Simulation summary

We ran a mean-field microkinetic model on rev-vdW-DF2 (worse than guessing on published processes) on thermal ALD of ZrAl3 on Al-terminated D023-ZrAl3(110) from Zr(CH3O)(MeCp)2(CH3), then Al(CH3CH(CH2)CH3)3 (doses: 10 Pa for 2 s then 100 Pa for 10 s, with 5 s purges) (remark: this model missed its lab check; the model has no sink for the precursor's carbon, so any that stays limits growth; the cycles deposit an excess of the co-reactant's metal, with solid C favoured; the co-reactant alone keeps depositing its own metal) and found that its net Al atom uptake per ALD cycle at 200 °C is 7.0 atoms/nm², its net Zr atom uptake per ALD cycle at 200 °C is 0.00 atoms/nm², its net Al atom uptake per ALD cycle at 400 °C is 1200 atoms/nm² and its net Zr atom uptake per ALD cycle at 400 °C is 0.00 atoms/nm².
When thermal ALD of Ni2Al3 on Al-terminated Ni2Al3(10-11) from Ni(dmap)2, then Al(C2H5)3 (doses: 10 Pa for 2 s then 100 Pa for 10 s, with 5 s purges, dmap: 1-dimethylamino-2-propoxide) is calculated with a mean-field microkinetic model on optB88-vdW//rev-vdW-DF2 (worse than guessing on published processes) (remark: this model missed its lab check; growth from the precursor alone may be false; the precursor already loosens a ligand as it lands; the model has no sink for the precursor's carbon, so any that stays limits growth; saturation is unsure, as dense layers rebuild the surface; self-limited growth, off the film's composition, with solid Al2O3 favoured), the net Al atom uptake per ALD cycle at 100 °C is 0.36 atoms/nm² and the net Ni atom uptake per ALD cycle at 100 °C is 0.60 atoms/nm².